compound & space group & system & method & result \\
\hline
orthorhombic ZrGe2(010) slab & Cmcm, orthorhombic & sites: 1 & RPA, on RPBE's structures & ΔE_H* (RPA) 0.10 eV \\
tetragonal NbGeAs(001) slab & P4/nmm, tetragonal & sites: 1 & RPA, on RPBE's structures & ΔE_H* (RPA) 0.07 eV \\
hcp Gd & P63/mmc & (0001) surface, sites: 1 & RPA, on RPBE's structures & ΔE_H* (RPA) -0.97 eV; ΔE_N* (RPA) -3.12 eV; ΔΔE_ads(H − N) at the RPA level 2.15 eV \\
tetragonal Ni9NbSc2(001) slab & P4/mmm, tetragonal & sites: 1 & RPA, on RPBE's structures & ΔE_H* (RPA) -0.93 eV; ΔE_ads of CO at the RPA level -1.90 eV; RPA adsorption energy of H relative to that of CO 0.97 eV \\